| formula | symmetry | system | functional | volumetric change [%] |
|---|---|---|---|---|
| TiNi2Si3 | R3m, No. 160 | at 1.5 GPa | DFT-r2SCAN | -0.883 |
| ZrNbC | P-3m1, No. 164 | at 2.5 GPa | DFT-r2SCAN | -1.444 |